DFT results

transition state of the gas-phase protolysis Pt(CH3)3Cp + CH3OH → Pt(CH3O)(CH3)3 + CpH, singlet path / ωB97X-D3(BJ) / r(H–C) for the bond being formed 1.21 Å / Mayer bond order of the forming H-C bond 0.68